non-crystalline InGaZnO4 formed by cooling at 3 kelvin per picosecond, Ga atom (bonded to 4 O; 2.71 Å from the defect) at an O vacancy (charge +2; the missing O was bonded to 3 Ga; nearest metals Ga at 1.7 Å, Ga at 2.1 Å, Ga at 2.7 Å, Ga at 2.7 Å and In at 3.3 Å) by HSE06 on r2SCAN geometries (remark: such values missed their lab check; a learned potential made the glass; includes a lasting rearrangement of the glass) => quadrupole interaction constant C_Q of the ⁷¹Ga nucleus 20.8 MHz